DFT results

compound  space group  method  result
NaNiF3  Pnma  r²SCAN+U  elastic stiffness constant C11 151 GPa; elastic stiffness constant C12 50.5 GPa; elastic stiffness constant C13 69.0 GPa; elastic stiffness constant C22 148 GPa; elastic stiffness constant C23 45.4 GPa; elastic stiffness constant C33 119 GPa
Cr2OSe  P2_1/m  DFT-r2SCAN  calculated band gap 0.51 eV
Ni2Rh5Pt2  C2/m  DFT-r2SCAN  Ni 3d orbital occupancy per atom 8.7; occupied Ni 3d band center relative to the Fermi level -2.14 eV; Rh 4d orbital occupancy per atom 8.2; occupied Rh 4d band center relative to the Fermi level -2.97 eV; Pt 5d orbital occupancy per atom 8.9; occupied Pt 5d band center relative to the Fermi level -3.82 eV
Na2TcCl2F4  C2/m  r²SCAN shifted to the HSE06 gap  long-wavelength refractive index 1.66; ion-clamped dielectric constant 2.76; index of refraction at 589 nm 1.70; Δn(λ → ∞) 0.254; optical anisotropy Δn (589 nm) 0.293; Abbe no. 27